Simulation summary

Q: What does AM05 give for Hg4SeTe3 (space group R3m) (+1% uniaxial strain along [0001])?
A: The E$_{strain}$ is 0.562 meV/atom and the σ$_{uniaxial}$ (tensile > 0) is 0.570 GPa.

Task: estimate the PBE result for Ta$_{3}$VO$_{10}$ (space group Pm) (-1% uniaxial strain along [100]).
Answer: E$_{strain}$ 1.039 meV/atom and σ$_{uniaxial}$ (tensile > 0) -2.320 GPa

Q: What does PET-OMat-S (machine-learned potential) give for VTaO$_{4}$ (space group Cmmm) (-0.5% biaxial strain in the (100) plane)?
A: The E$_{strain}$ is 0.867 meV/atom and the mean in-plane stress σ$_{∥}$ (positive = tensile) is -2.476 GPa.

Q: What does PBEsol give for AgInSe$_{2}$ (space group P4/nmm) (-3% biaxial strain in the (001) plane) (remark: doubtful)?
A: The E$_{strain}$ is 2.806 meV/atom.

Task: estimate the PBE result for an atomically thin sheet of ordered Hf$_{0.5}$Ti$_{0.5}$SSe (+3% biaxial strain in its plane).
Answer: E$_{strain}$ 16.05 meV/atom and average in-plane stress (tensile positive) 2.289 N/m

Task: estimate the PBE+D3(BJ) result for ice VIII (H2O) (space group I41/amd) (+1% biaxial strain in the (001) plane).
Answer: E$_{strain}$ -0.069 meV/atom and mean in-plane stress σ$_{∥}$ (positive = tensile) 0.568 GPa

Q: What does LDA give for ordered SnS$_{0.25}$Se$_{0.25}$Te$_{0.5}$ (space group Pm) (+0.8% biaxial strain in the (001) plane)?
A: The E$_{strain}$ is 0.551 meV/atom and the mean in-plane stress σ$_{∥}$ (positive = tensile) is 0.442 GPa.

Q: What does PET-MAD-S 1.6 (machine-learned potential) give for ordered TiW$_{0.5}$Mo$_{0.5}$C$_{2}$ (space group C2/m) (+1% biaxial strain in the (001) plane)?
A: The E$_{strain}$ is 3.233 meV/atom and the mean in-plane stress σ$_{∥}$ (positive = tensile) is 5.008 GPa.

Q: What does PET-OMat-S (machine-learned potential) give for LaNdH$_{6}$ (space group R$\bar{3}$m) (-3% uniaxial strain along [11-20])?
A: The E$_{strain}$ is 1.210 meV/atom and the σ$_{uniaxial}$ (tensile > 0) is -1.663 GPa.

Q: What does PBE give for PbCd$_{3}$Se$_{2}$Te$_{2}$ (space group Pm) (-2.4% biaxial strain in the (010) plane)?
A: The E$_{strain}$ is 5.643 meV/atom and the mean in-plane stress σ$_{∥}$ (positive = tensile) is -0.976 GPa.

Task: estimate the PET-OMat-S (machine-learned potential) result for Co$_{2}$PtNiSi$_{4}$ (space group Pm) (-0.5% biaxial strain in the (001) plane).
Answer: E$_{strain}$ 0.571 meV/atom and mean in-plane stress σ$_{∥}$ (positive = tensile) -1.444 GPa

Task: estimate the PBEsol result for rock-salt PbTe (space group Fm$\bar{3}$m) (+0.8% biaxial strain in the (111) plane).
Answer: E$_{strain}$ 0.749 meV/atom and mean in-plane stress σ$_{∥}$ (positive = tensile) 0.488 GPa

Task: estimate the GFN1-xTB (tight binding) result for ordered GaAs$_{0.8}$Sb$_{0.2}$ (space group R3m) (-3% biaxial strain in the (10-10) plane, other dimensions held).
Answer: E$_{strain}$ 20.30 meV/atom and mean in-plane stress σ$_{∥}$ (positive = tensile) -4.667 GPa

Q: What does PET-OMAD-S (machine-learned potential) give for Ta$_{4}$WTi$_{2}$C$_{7}$ (space group Cm) (-2.4% biaxial strain in the (001) plane, other dimensions held)?
A: The E$_{strain}$ is 26.75 meV/atom and the mean in-plane stress σ$_{∥}$ (positive = tensile) is -17.87 GPa.

Q: What does r²SCAN give for ordered W$_{0.5}$Mo$_{0.5}$ (space group Ama2) (+1.2% uniaxial strain along [010])?
A: The E$_{strain}$ is 1.879 meV/atom and the σ$_{uniaxial}$ (tensile > 0) is 3.208 GPa.

Q: What does PET-OMat-S (machine-learned potential) give for Fe$_{2}$Co$_{2}$Pd (space group I4mm) (+1.5% biaxial strain in the (100) plane)?
A: The E$_{strain}$ is 3.402 meV/atom and the mean in-plane stress σ$_{∥}$ (positive = tensile) is 3.000 GPa.

Q: What does LDA+U give for zincochromite (ZnCr$_{2}$O$_{4}$) (+1.2% biaxial strain in the (001) plane) (remark: not the ground state; doubtful: it includes the strain energy of another functional's geometry)?
A: The E$_{strain}$ is 3.336 meV/atom.

Task: estimate the MACE-MPA-0 (machine-learned potential) result for MgZnO2 (space group I-42d) (-0.5% biaxial strain in the (100) plane).
Answer: E$_{strain}$ 0.210 meV/atom and mean in-plane stress σ$_{∥}$ (positive = tensile) -0.556 GPa

Task: estimate the PET-OMat-S (machine-learned potential) result for BaCrO$_{2}$ (space group P4/mmm) (-1% biaxial strain in the (001) plane).
Answer: E$_{strain}$ 2.803 meV/atom and mean in-plane stress σ$_{∥}$ (positive = tensile) -2.732 GPa

Q: What does SevenNet-l3i5 (machine-learned potential) give for GeZrO$_{4}$ (space group P2$_{1}$/m) (+1% uniaxial strain along [010])?
A: The E$_{strain}$ is 0.587 meV/atom and the σ$_{uniaxial}$ (tensile > 0) is 1.546 GPa.

Q: What does WC give for HgSnCO (space group R3m) (+5.4% shear strain between [1-100] and [0001])?
A: The E$_{strain}$ is 5.125 meV/atom and the σ$_{shear}$ is 1.837 GPa.

Q: What does AM05 give for ScNbC$_{2}$ (space group R$\bar{3}$m) (+1% biaxial strain in the (0001) plane, other dimensions held) (remark: doubtful: it includes the strain energy of another functional's geometry)?
A: The E$_{strain}$ is 11.01 meV/atom.

Task: estimate the rigid-ion Morse (force field) result for SrTiO$_{3}$ (space group P6$_{3}$/mmc) (+1.2% biaxial strain in the (0001) plane).
Answer: E$_{strain}$ 3.431 meV/atom and mean in-plane stress σ$_{∥}$ (positive = tensile) 3.582 GPa

Q: What does rev-vdW-DF2 give for ordered GeSe$_{0.5}$Te$_{0.5}$ (space group Pmn2$_{1}$) (+1.12% shear strain between [001] and [010]) (remark: doubtful: the cells may differ in a second way, such as a distortion that only some of them made, so their differences needn't come from the stated change)?
A: The E$_{strain}$ is 0.277 meV/atom and the σ$_{shear}$ is -0.003 GPa.